wurtzite Al0.67Sc0.33N with 8.33% of the anions replaced by As, stress-free, one quasi-random Al32Sc16N44As4 cell | r2SCAN+rVV10 (remark: this method missed its lab check) | optical dielectric constant normal to the c-axis 5.57 | electronic contribution-only relative permittivity ε∞,33, 3 ∥ c 6.04